Computed values

Formula, Symmetry, Case, Method, net magnetization [μB per atom], observed
Co₂MnPb₃, No. 65, lattice parameters set to MnCo₂Sn₃ values, DFT-LDA, 0.6, -
rhombohedral FeLaO₃, No. 167, -2% uniaxial strain parallel to [0001], r²SCAN, 1.0, "unstrained FeLaO3 (orthorhombic perovskite, Pnma): saturation moment per atom 0.0088 μB (single crystal, in a saturating field, weak ferromagnetic moment of canted antiferromagnet)"
AuNiPt₄, No. 123, -, LDA (VWN), 0.1, -
ScRuCo2C, P4/mmm, "+2% biaxial strain in the (001) plane, other dimensions held", HSE, 0.5, -
VMoSe4, P-6m2, -, HSE, 0.2, -
MoS₂Te₂Ti, No. 187, -, r2SCAN+rVV10+SOC, 0.0, -
AuCuMnPt, No. 47, -, PBEsol+SOC, 0.0, -
Eu₂FeH₆, No. 225, "+1% equibiaxial strain in (001), other strain components zero", PBEsol+SOC, 1.5, -